First-principles data

Al7BN8 (space group #8), substitutional P on the B site (P_B), alloy with ordered site occupancies by HSE06 (remark: this charge state isn't settled) -> distance from the P atom to its nearest neighbour, N (charge +2) 1.69 Å, displacement of the P atom from the lattice site (charge +2) 0.04 Å, distance from the P atom to its nearest neighbour, N (charge 0) 1.75 Å, displacement of the P atom from the lattice site (charge 0) 0.05 Å, distance from the P atom to its nearest neighbour, N (charge -2) 1.81 Å, displacement of the P atom from the lattice site (charge -2) 0.50 Å
Al3YN4 (space group #8), substitutional P on the Y site (P_Y), alloy with ordered site occupancies by DD-RSH-CAM -> distance from the P atom to its nearest neighbour, N (charge +2) 1.65 Å, displacement of the P atom from the lattice site (charge +2) 0.04 Å, distance from the P atom to its nearest neighbour, N (charge 0) 1.67 Å, displacement of the P atom from the lattice site (charge 0) 1.02 Å
h-BN (space group P63/mmc), interstitial P by DD-RSH-CAM -> distance from the P atom to its nearest neighbour, N (charge +3) 1.81 Å, distance from the P atom to its nearest neighbour, N (charge +2) 1.84 Å, distance from the P atom to its nearest neighbour, N (charge +1) 1.85 Å, distance from the P atom to its nearest neighbour, N (charge 0) 1.88 Å, distance from the P atom to its nearest neighbour, N (charge -1) 1.87 Å, distance from the P atom to its nearest neighbour, B (charge -2) 1.96 Å
Si2ON2 (space group Cmc21), P on O's site by HSE06 -> distance from the P atom to its nearest neighbour, N (charge +3) 1.92 Å, displacement of the P atom from the lattice site (charge +3) 2.04 Å, distance from the P atom to its nearest neighbour, N (charge +2) 1.93 Å, displacement of the P atom from the lattice site (charge +2) 1.31 Å, distance from the P atom to its nearest neighbour, Si (charge +1) 2.11 Å, displacement of the P atom from the lattice site (charge +1) 1.12 Å
InAl7N8 (space group Cm), interstitial P, an ordered alloy by DD-RSH-CAM -> distance from the P atom to its nearest neighbour, N (charge +3) 1.63 Å, distance from the P atom to its nearest neighbour, N (charge +1) 1.58 Å, distance from the P atom to its nearest neighbour, N (charge 0) 1.63 Å, distance from the P atom to its nearest neighbour, N (charge -1) 1.71 Å